CoCa₃Si₂O₈ (space group #15) was studied in PBE+U, where its total magnetic moment per atom equals 0.2 μB per atom. Within r²SCAN, Zn4InCrO7 (space group P63/mmc) is found to have a total magnetic moment per atom of 0.2 μB per atom. Ni (space group Fm-3m) was studied in r²SCAN, where its total magnetic moment per atom equals 0.7 μB per atom. When it is measured, the saturation moment per atom is 0.61 μB (fcc). LuFeCrO4 (space group R3m) (+2.4% uniaxial strain along [0001]) was studied in PBE, where its total magnetic moment per atom equals 1.1 μB per atom.